DFT results

HISS run on Ni on Si's site near the interface of pseudomorphic Si0.75Ge0.25 on Si(001), site with 4 bonded Si neighbours, 1.9 Å into Si from interface 1 (remark: one site in one model; one charge is only metastable) finished: transition level above valence band of Si0.75Ge0.25 (+2/+1) = -0.36 eV, transition level above valence band of Si0.75Ge0.25 (+1/0) = -0.11 eV
TASK run on near-interface Si vacancy, SiO2 on relaxed (001) Si0.75Ge0.25, 1.2 Å into the Si0.75Ge0.25 from interface 1, at a site bonded to 1 Ge + 1 O + 2 Si (remark: one site in one model; one charge is only metastable; includes a wider rearrangement of the stack; the carrier is trapped on other atoms nearby; its rebonding leaves an atom further out short of a bond; the same calculation in HSE06 missed its lab check) finished: transition level above valence band of Si0.75Ge0.25 (+2/+1) = -2.01 eV, transition level above valence band of Si0.75Ge0.25 (+1/0) = -0.28 eV